Simulation summary

## triclinic C₆H₂Ga₂Cl₂O₄ [P-1], +1.6% axial strain in the [100] direction
HSE06+D3 results
average volume per atom: 13 Å³/atom

## tetragonal Hf₂Fe₂Ir₂TlGa [P-4m2]
PET-OMat-S (machine-learned potential) results
ΔHf: -0.3 eV atom⁻¹

## K2MnBr4 [I4/mmm]
r2SCAN+rVV10 results
remark: not the ground state
hole effective mass (harmonic mean over directions): 0.490 m_e
maximum local spin moment: 4.592 Bohr magnetons

## tetragonal In₂Cu₂BiSb [P-4m2], pressure: 1 GPa
r²SCAN results
unit-cell parameter a: 4.586 Å
cell length c: 6.456 Å
ρ_calc: 8.408 g/cc
average nearest-neighbor distance ⟨dNN⟩: 2.787 Å
shortest In–neighbor distance in the first coordination shell: 2.752 Å
distance from In to its farthest first-shell neighbor: 3.243 Å

## Pt2CoNiAl4 [P4mm]
HSE12 results
computed band-gap energy: 0.0 eV

## PtSeO4 [Cmcm], at 5 GPa
HSE06 results
unit-cell parameter a: 6.416 Å
unit cell dimension b: 6.669 Å
cell length c: 6.365 Å
ρ_calc: 8.245 g/cc
average nearest-neighbor distance ⟨dNN⟩: 1.841 Å
shortest O–neighbor distance in the first coordination shell: 1.686 Å

## Ir8Fe [I4/mmm]
r²SCAN results
average volume per atom: 14 Å³/atom

## ε-InSe
HSE06+D3(BJ) results
remark: doubtful: it includes the strain energy of another functional's geometry
energy per atom referenced to the P63/mmc structure: -1.59 meV atom⁻¹